First-principles data

Ga2BP3 (P3m1) by r²SCAN -> unit-cell edge length a 3.648 Å, c-axis length 18.07 Å
KNa2YBrCl5 (P1, #1) by HSE06 -> theoretical E_gap 6.37 eV